Computed values

At the DFT (r2SCAN) level, bromine incorporated on the tellurium sublattice in Ge2SeTe (No. 160) (1 of 7 replaced) shows a lattice constant a of 4.112 Å, a lattice constant c of 20.79 Å, a mean distance from the doped site to its 6 nearest neighbours of 3.128 Å and a change in volume per atom of -1.279 %.
According to DFT (r2SCAN), Hf2Ti2P5 (C2/m) has a theoretical band gap of 0.0 eV.
At the rVV10 level, a sheet of VSb3Se8 (R-3m) (2 layers) shows a net moment of 0.1 μB per atom.
According to DFT (r2SCAN), the (100) surface of ZrTiGeSi3 (C2) (8.7 Å film) has a surface energy of 1.5 J/m².